Computed values

clean W(110), bis(ethylcyclopentadienyl)ruthenium adsorbed on a full inhibitor layer of 3-hexyne (bound by hexyne → C6H9* + ½ H2; 3.4 per nm²), A = 1.48 nm², P = 10 Pa
functional: transition-state theory on optB88-vdW//r²SCAN+rVV10
remark: not checked against measurements; with estimated vibrations
log10 of the equilibrium fractional coverage by the intact molecule, ignoring reactions (250 °C): -5.9